First-principles data

Crystal	Case	Theory	Remark	Result
α-cristobalite SiO2(101) slab with 4.9 single Si–OH groups per square nanometer of surface	reaction O-B(NMe2)2* + H2O → O-B(NMe2)(OH)* + HNMe2 (co-reactant's ligand exchange; following O-H* + B(NMe2)3 → O-B(NMe2)2* + HNMe2; the grafted B is bonded to one O of the surface), 1.63 nm² cell	transition-state theory on HSE06-D3(BJ)//r2SCAN+rVV10 with a ωB97M-V cluster correction	r2SCAN+rVV10 missed its lab check on barriers; a lower path may exist	base-10 logarithm of the forward reaction rate (s⁻¹ per vacant site) for the gaseous reactant at 1 Torr and 100 °C -2.1; base-10 logarithm of the forward reaction rate (s⁻¹ per vacant site) for the gaseous reactant at 1 Torr and 200 °C -1.3; base-10 logarithm of the forward reaction rate (s⁻¹ per vacant site) for the gaseous reactant at 1 Torr and 300 °C -0.8; base-10 logarithm of the forward reaction rate (s⁻¹ per vacant site) for the gaseous reactant at 1 Torr and 400 °C -0.4; decadic logarithm of the unimolecular rate constant (s⁻¹) for reaction of the adsorbed complex at 100 °C -0.2; decadic logarithm of the unimolecular rate constant (s⁻¹) for reaction of the adsorbed complex at 200 °C 2.4
O(2×1)/Mo(110) with threefold-hollow adsorption at θ_O = 0.5	C atom (bonded to 3 H and N; one of 8 alike) of intact adsorbed Zr(NMe2)4, coverage 0.89 per nm²	r2SCAN ΔSCF on r2SCAN+rVV10 geometries	not checked against measurements; partly dissociated, with a bond stretched by over 18%	core-level C 1s binding-energy shift (relative to C bonded to 3 H and N in gaseous Zr(NMe2)4, a mean over 8 such atoms, after adding the adsorbate-free surface's work function) -0.53 eV; initial-state part of the C 1s shift (relative to C bonded to 3 H and N in gaseous Zr(NMe2)4, a mean over 8 such atoms, after adding the adsorbate-free surface's work function) 1.45 eV; final-state (screening) part of the C 1s shift (relative to C bonded to 3 H and N in gaseous Zr(NMe2)4, a mean over 8 such atoms, after adding the adsorbate-free surface's work function) -1.98 eV